{"compound": "gaseous CoCp(PF3)", "system": "name: (cyclopentadienyl)(trifluorophosphine)cobalt", "method": "ωB97M-V//ωB97X-D3(BJ)", "remark": "not checked against measurements; a ground state's spin is unsure", "adiabatic ionization energy [eV]": 7.20}
{"compound": "gaseous SeH(NHtBu)", "system": "name: (tert-butylamido)hydridoselenium", "method": "CCSD(T)//ωB97X-D3(BJ)", "remark": "not checked against measurements; the ion is at best metastable", "adiabatic ionization energy [eV]": 7.78}
{"compound": "gaseous Co(CF3)(CO)3", "system": "name: tricarbonyl(trifluoromethyl)cobalt", "method": "ωB97M-V//ωB97X-D3(BJ)", "remark": "not checked against measurements; a ground state's spin is unsure", "adiabatic ionization energy [eV]": 7.62, "vertical electron affinity [eV]": 1.38}
{"compound": "gaseous La(NH2)(OiPr)", "system": "name: amido(isopropoxo)lanthanum", "method": "ωB97M-V//ωB97X-D3(BJ)", "remark": "not checked against measurements", "adiabatic ionization energy [eV]": 4.67}
{"compound": "gaseous WCl5(OtBu)", "system": "name: (tert-butoxo)pentachlorotungsten", "method": "r2SCAN-D4//ωB97X-D3(BJ)", "remark": "not checked against measurements; the ion is at best metastable", "adiabatic ionization energy [eV]": 9.31}
{"compound": "gaseous Co(SiH3)(CO)3", "system": "name: tricarbonyl(silyl)cobalt", "method": "PBE0-D3(BJ)//ωB97X-D3(BJ)", "remark": "not checked against measurements; the double hybrid and the other functionals disagree", "adiabatic ionization energy (the cation is rearranged) [eV]": 7.35, "adiabatic electron affinity (the anion is rearranged) [eV]": 2.23, "anion vertical detachment energy (the anion is rearranged) [eV]": 2.88}
{"compound": "gaseous Co(NO)(NMe3)", "system": "name: nitrosyl(trimethylamine)cobalt", "method": "ωB97M-V//ωB97X-D3(BJ)", "remark": "not checked against measurements; spin-contaminated; a ground state's spin is unsure", "adiabatic ionization energy [eV]": 5.91}
{"compound": "gaseous NiH(dmamp)", "system": "name: (1-dimethylamino-2-methyl-2-propoxo)hydridonickel", "method": "B2GP-PLYP-D3(BJ)//ωB97X-D3(BJ)", "remark": "not checked against measurements; spin-contaminated", "adiabatic ionization energy [eV]": 8.19}
{"compound": "gaseous La(SiMe3)Cl", "system": "name: chloro(trimethylsilyl)lanthanum", "method": "ωB97M-V//ωB97X-D3(BJ)", "remark": "not checked against measurements", "adiabatic ionization energy (the cation is rearranged) [eV]": 5.01}
{"compound": "gaseous Cr(O)H(NMe2)", "system": "name: (dimethylamido)hydridooxochromium", "method": "ωB97M-V//ωB97X-D3(BJ)", "remark": "not checked against measurements; spin-contaminated", "adiabatic ionization energy [eV]": 8.15}
{"compound": "gaseous Pt(CO)(NMe3)", "system": "name: carbonyl(trimethylamine)platinum", "method": "ωB97M-V//ωB97X-D3(BJ)", "remark": "not checked against measurements", "adiabatic ionization energy [eV]": 7.34}
{"compound": "gaseous Mo(NtBu)2", "system": "name: bis(tert-butylimido)molybdenum", "method": "B2GP-PLYP-D3(BJ)//ωB97X-D3(BJ)", "remark": "not checked against measurements; a ground state's spin is unsure; spin-contaminated; this method's vertical and adiabatic electronic energies are in an impossible order, so at least one is poor", "adiabatic ionization energy [eV]": 6.45}
{"compound": "gaseous PMe(NiPr2)", "system": "name: (diisopropylamido)(methyl)phosphorus", "method": "ωB97M-V//ωB97X-D3(BJ)", "remark": "not checked against measurements", "adiabatic ionization energy [eV]": 5.84}
{"compound": "gaseous P(iPr)3", "system": "name: triisopropylphosphine", "method": "ωB97M-V//ωB97X-D3(BJ)", "remark": "not checked against measurements", "adiabatic ionization energy [eV]": 7.28}
{"compound": "gaseous Zr(OMe)4(NHMe2)", "system": "name: (dimethylamine)tetramethoxozirconium", "method": "r2SCAN-D4//ωB97X-D3(BJ)", "remark": "not checked against measurements; DFT may falsely share the charge between the ion's pieces", "adiabatic ionization energy (the cation is in loosely held pieces) [eV]": 7.44}
{"compound": "gaseous ZnCl2", "system": "name: zinc dichloride", "method": "r2SCAN-D4//ωB97X-D3(BJ)", "remark": "not checked against measurements; this method's vertical and adiabatic electronic energies are in an impossible order, so at least one is poor", "adiabatic ionization energy [eV]": 11.25}
{"compound": "gaseous V(NtBu)Cl3", "system": "name: (tert-butylimido)trichlorovanadium", "method": "ωB97M-V//ωB97X-D3(BJ)", "remark": "not checked against measurements; the ion is at best metastable", "adiabatic ionization energy [eV]": 9.71}
{"compound": "gaseous SeH(NEt2)", "system": "name: (diethylamido)hydridoselenium", "method": "CCSD(T)//ωB97X-D3(BJ)", "remark": "not checked against measurements; the ion is at best metastable", "adiabatic ionization energy [eV]": 7.55}
{"compound": "gaseous W(CO)3(PMe3)", "system": "name: tricarbonyl(trimethylphosphine)tungsten", "method": "ωB97M-V//ωB97X-D3(BJ)", "remark": "not checked against measurements", "adiabatic ionization energy [eV]": 6.81}
{"compound": "gaseous Cr(CO)4(NH3)", "system": "name: amminetetracarbonylchromium", "method": "ωB97M-V//ωB97X-D3(BJ)", "remark": "not checked against measurements; far from the other functionals; the double hybrid and the other functionals disagree; a ground state's spin is unsure", "adiabatic ionization energy [eV]": 6.40}
{"compound": "gaseous PCl2(NiPr2)", "system": "name: dichloro(diisopropylamino)phosphine", "method": "ωB97M-V//ωB97X-D3(BJ)", "remark": "not checked against measurements; the ion is at best metastable", "adiabatic ionization energy [eV]": 8.41}
{"compound": "gaseous SnCl2(NMe2)", "system": "name: dichloro(dimethylamido)tin", "method": "B2GP-PLYP-D3(BJ)//ωB97X-D3(BJ)", "remark": "not checked against measurements; the ion is at best metastable", "adiabatic ionization energy [eV]": 7.94}
{"compound": "gaseous CuF(hfac)", "system": "name: fluoro(hexafluoroacetylacetonato)copper", "method": "ωB97M-V//ωB97X-D3(BJ)", "remark": "not checked against measurements; a ground state's spin is unsure", "adiabatic ionization energy [eV]": 10.10}
{"compound": "gaseous La(OEt)2", "system": "name: diethoxolanthanum", "method": "ωB97M-V//ωB97X-D3(BJ)", "remark": "not checked against measurements", "adiabatic ionization energy [eV]": 4.67}